DFT results

| Crystal | Space group | System | Method | Remark | Result |
|---|---|---|---|---|---|
| tetragonal TiPt₂Al | P4/mmm | -2% (001) biaxial strain | rev-vdW-DF2 | without LO-TO splitting | highest Γ-point phonon frequency 349 1/cm |
| CaPdPO6 | P312 | - | DFT (r2SCAN) | - | cell volume per atom 11.4 A^3/atom |